Simulation summary

MnRu3Si4 (#229); DFT (r2SCAN); formation enthalpy: -0.50 eV per atom
Cu4MoO5 (#12); DFT (r2SCAN); formation enthalpy: -1.11 eV per atom